Calculated properties

single Ti atom on free-standing ML h-BN with an N-rich 5-7 tilt grain boundary (N-N bonds, misorientation 21.8°) by rev-vdW-DF2 on r²SCAN+rVV10 geometries (remark: not checked against measurements; a lower path may be missing; a trap on the path costs more to leave; from below, a trap on the path costs more to leave; the highest hop lies on one face, not in the crossing) => barrier to pass through the sheet from where it lands (from above) 0.75 eV, barrier to pass through the sheet from where it lands (from below) 0.78 eV
single Pb atom on free-standing monolayer 1H-WSe2 with a single W vacancy by r²SCAN+rVV10 (remark: not checked against measurements; a trap on the path costs more to leave; from below, a trap on the path costs more to leave; assumes that the spin changes freely; leaving the opening costs more) => barrier to pass through the sheet from where it lands (from above) 1.31 eV, barrier to pass through the sheet from where it lands (from below) 1.31 eV
lone tin atom on a free-standing one-layer 1T-TiS2 membrane with one missing S atom in the top face by HSE06+rVV10 on r²SCAN+rVV10 geometries (remark: not checked against measurements) => barrier to pass through the sheet from where it lands (from above) 2.93 eV, barrier to pass through the sheet from where it lands (from below) 3.01 eV
1H-MoSe2 monolayer, free-standing, with one top-side Se point vacancy and one Sb atom by rev-vdW-DF2 on r²SCAN+rVV10 geometries (remark: not checked against measurements) => barrier to pass through the sheet from where it lands (from above) 6.51 eV, barrier to pass through the sheet from where it lands (from below) 3.31 eV
one Ir atom on free-standing pristine monolayer 1H-WSe2, at 6% biaxial tension by rev-vdW-DF2 on r²SCAN+rVV10 geometries (remark: not checked against measurements; a trap on the path costs more to leave) => barrier to pass through the sheet from where it lands 0.75 eV
one Zn atom on substrate-free monolayer 1H-MoS2 with an isolated O_S point defect in the top S sublayer by rev-vdW-DF2 on r²SCAN+rVV10 geometries (remark: not checked against measurements) => barrier to pass through the sheet from where it lands (from above) 5.61 eV, barrier to pass through the sheet from where it lands (from below) 5.49 eV
one Na atom on free-standing monolayer 1T-SnS2 with one S vacancy in the upper face by HSE06+rVV10 on r²SCAN+rVV10 geometries (remark: not checked against measurements; a trap on the path costs more to leave) => barrier to pass through the sheet from where it lands (from above) 1.63 eV, barrier to pass through the sheet from where it lands (from below) 2.15 eV
one Nb atom on free-standing graphene with a 21.8° tilt boundary of pentagons and heptagons by r²SCAN+rVV10 (remark: not checked against measurements) => barrier to pass through the sheet from where it lands 4.25 eV
one Ru atom on defective free-standing monolayer 1H-MoS2 (a single V_S in the upper face) under 2% biaxial tension by RPBE on r²SCAN+rVV10 geometries (remark: not checked against measurements; from below, a trap on the path costs more to leave; assumes that the spin changes freely) => barrier to pass through the sheet from where it lands (from above) 3.15 eV, barrier to pass through the sheet from where it lands (from below) 1.49 eV
one Na atom on free-standing graphene with a four-atom hole (one C and its three neighbours) by r²SCAN+rVV10 (remark: not checked against measurements; leaving the opening costs more) => barrier to pass through the sheet from where it lands 0.73 eV
lone gold (Au) atom on free-standing pristine graphene, lattice stretched 4% in both in-plane directions by r²SCAN+rVV10 (remark: not checked against measurements) => barrier to pass through the sheet from where it lands 9.14 eV
single W atom on free-standing ML h-BN with an N-rich 5-7 tilt grain boundary (N-N bonds, misorientation 21.8°) by rev-vdW-DF2 on r²SCAN+rVV10 geometries (remark: not checked against measurements; a trap on the path costs more to leave; from below, a trap on the path costs more to leave; the highest hop lies on one face, not in the crossing; assumes that the spin changes freely) => barrier to pass through the sheet from where it lands (from above) 0.39 eV, barrier to pass through the sheet from where it lands (from below) 0.38 eV